When CrPd6Te2 in I4mm is calculated with r²SCAN, the magnitude of ms(Cr) with SOC is 3.45 μ_B.
When HfGd2O5 in Pnma is calculated with r²SCAN, the magnitude of ms(Gd) with SOC is 6.84 μ_B.
When Ta2VFe3 in R-3m is calculated with r²SCAN, the magnitude of ms(Fe) with SOC is 2.28 μ_B.
We ran r2SCAN+U on TiCoFrOF5 in Imma and found that its magnitude of ms(Co) with SOC is 2.63 μ_B.
We ran r²SCAN on Pu3UCe2N6 in C2/m and found that its magnitude of ms(Ce) with SOC is 0.49 μ_B, its magnitude of ms(U) with SOC is 0.66 μ_B, its magnitude of ms(Pu) with SOC is 4.17 μ_B and its total ms (with SOC) is 0.65 μB per formula unit.
When PuBaK2F8 in I-4m2 is calculated with r²SCAN, the magnitude of ms(Pu) with SOC is 3.47 μ_B and the total ms (with SOC) is 3.85 μB per formula unit.
When SnHfFe2 in Fm-3m is calculated with r²SCAN, the magnitude of ms(Fe) with SOC is 2.15 μ_B.
When ThEuTe6 in Amm2 is calculated with r2SCAN+rVV10, the magnitude of ms(Eu) with SOC is 6.66 μ_B and the total ms (with SOC) is 6.53 μB per formula unit.